[HSE06] Mg2TiO4 in Pnma: theoretical bandgap = 6.1 eV
[r2SCANh] Zn8Ge6IrNbO24 in P-1: theoretical bandgap = 1.8 eV